the Ni2Co3O8 (100) surface (space group C2/m, monoclinic) (Ni-terminated, with 2 O beneath) was studied in r2SCAN, where its local magnetic moment of the topmost Ni atoms equals 1.24 μ_B, its local magnetic moment of the topmost O atoms equals 0.05 μ_B and its local magnetic moment of the topmost Co atoms equals 0.51 μ_B.

The (100) surface of inverse Heusler Fe2CoSi (space group F-43m) (ending in half a plane of FeSi over FeCo) was studied in r2SCAN, where its local magnetic moment of the topmost Fe atoms equals 3.07 μ_B and its local magnetic moment of the topmost Co atoms equals 1.46 μ_B.